First-principles data

| Formula | Method | Remark | Energy required to form a Mo vacancy [eV] | E_f(Mo_i) [eV] |
|---|---|---|---|---|
| Mo self-diffusion along the Σ7 (321)[-111] symmetric tilt grain boundary in bcc Mo | GGA-PBEsol | the same calculation in r2SCAN missed its lab check | 1.61 | 1.70 |